Simulation summary

crystal	system	method	remark	result
aminated monoclinic HfO2(001) (bridging NH2: 3.8 nm⁻², bridging OH: 3.8 nm⁻²)	C atom (bonded to 2 C and O) of intact adsorbed hexafluoroacetylacetone (enol), coverage 0.95 per nm²	r²SCAN on r²SCAN+rVV10 geometries	the surface is metastable, as it has a lower form; at best metastable, as a reacted form is lower; a bond of the surface opens	ground-state Bader charge of C 0.46 e; final-state partial charge on C from Bader analysis, including the charge of the core hole -0.53 e; screening electrons gained by the adsorbate with the core hole (Bader count, which overstates charge transfer) 0.20
α-cristobalite SiO2(101) surface with 4.9 single silanol groups per nm²	C atom (in C6H15O6Si; bonded to H, 2 O and C) of the adsorbed product of the step O-Si(OEt)3* + O3 → O-Si(OEt)2(OCHMe-OOOH)* (earlier: Si(OEt)4 binds at O-H and loses OEt as EtOH), coverage 0.61 per nm²	r²SCAN on r²SCAN+rVV10 geometries	the product may have lower forms	ground-state Bader charge of C 1.02 e; final-state partial charge on C from Bader analysis, including the charge of the core hole -0.05 e; screening electrons gained by the adsorbate with the core hole (Bader count, which overstates charge transfer) 0.07
β-Si3N4(0001) with 6.0 OH and 6.0 NH per nm²	C atom (bonded to 2 H, C and Ga; one of 3 alike) of intact adsorbed GaEt3, coverage 0.67 per nm²	r²SCAN on r²SCAN+rVV10 geometries	the surface is metastable, as it has a lower form	ground-state Bader charge of C -0.35 e; final-state partial charge on C from Bader analysis, including the charge of the core hole -1.17 e; screening electrons gained by the adsorbate with the core hole (Bader count, which overstates charge transfer) 0.07; range of initial-state C 1s core-level shifts among like atoms (max − min) 0.18 eV
bare Cu(111) slab	C atom (bonded to H, 2 C and Ru; one of 5 alike) of intact adsorbed RuCpEt(CO)2, coverage 1.14 per nm²	r²SCAN on r²SCAN+rVV10 geometries	a charge-transfer final state, so the main line may lie higher	final-state partial charge on C from Bader analysis, including the charge of the core hole -1.20 e; screening electrons gained by the adsorbate with the core hole (Bader count, which overstates charge transfer) 0.81